Formula & Space group & Theory & Theoretical smallest direct gap [eV] \\
\hline
delafossite AgAlO2 & R-3m & HSE06 & 4.188 \\